LDA+U run on Mn3TeO6 in R-3, #148 (remark: not the ground state) finished: maximum spin magnetic moment on a single atom = 4.500 μB
HSE run on Cs2LiCoF6 in R-3m, +2% biaxial strain in the (0001) plane finished: maximum spin magnetic moment on a single atom = 3.236 μB
HSE run on V3WS4Se4 in P-6m2, #187 finished: maximum spin magnetic moment on a single atom = 1.232 μB
r²SCAN run on Cu3Al3VO8 in R-3m finished: maximum spin magnetic moment on a single atom = 1.560 μB